Computed values

[DFT-r2SCAN] orthorhombic intermetallic Pt2CuAl5 [Cmmm]: density of states within about 0.4 eV of the Fermi level = 0.309 states/eV per atom
[DFT-PBEsol] Pt2Cu3 [Pm]: density of states within about 0.4 eV of the Fermi level = 0.572 states/eV per atom
[DFT-HSE06] tetragonal cobalt palladium phosphide (CoPdP) [P4/nmm]: density of states within about 0.4 eV of the Fermi level = 0.190 states/eV per atom
[rev-vdW-DF2+SOC] tetragonal scandium vanadium rhodium boride (Sc2VRh5B2) [P4/mbm]: density of states within about 0.4 eV of the Fermi level = 0.589 states/eV per atom, largest spin moment on one atom = 0.954 μB, largest orbital moment on one atom, in size = 0.033 μB
[optB88-vdW] tetragonal intermetallic NiAu2In [P4/mmm], substitutional Pt impurity at the Au site, 1 in every 16 substituted: density of states within about 0.4 eV of the Fermi level = 0.460 states/eV per atom
[DFT-HSE06] orthorhombic intermetallic Zr5Al2Sn [Fmmm]: density of states within about 0.4 eV of the Fermi level = 0.851 states/eV per atom
[vdW-DF2] monoclinic Sc6Se5S [C2/m]: density of states within about 0.4 eV of the Fermi level = 0.371 states/eV per atom
[DFT-HSE06] orthorhombic calcium nickel zinc silicide (Ca2Ni3ZnSi4) [C222], substitutional Pt impurity at the Ni site (4-fold site), 1 in every 9 substituted: density of states within about 0.4 eV of the Fermi level = 0.324 states/eV per atom
[DFT-PBEsol] tetragonal intermetallic NbV4Fe5 [P4/mmm]: density of states within about 0.4 eV of the Fermi level = 1.113 states/eV per atom, spin polarisation near the Fermi level = 28.76 %, largest spin moment on one atom = 0.966 μB
[DFT-PBEsol] cubic intermetallic W3Ga [Pm-3n], substitutional Al impurity at the Ga site, 1 in every 8 substituted: density of states within about 0.4 eV of the Fermi level = 0.381 states/eV per atom
[r2SCAN+SOC] ZrNbRu2 [P4/mmm], neutral Ru-on-Zr antisite, 32-atom cell: density of states within about 0.4 eV of the Fermi level = 0.651 states/eV per atom
[HSEsol] tetragonal intermetallic Ta3TiMo2Pt2 [I4mm]: density of states within about 0.4 eV of the Fermi level = 0.563 states/eV per atom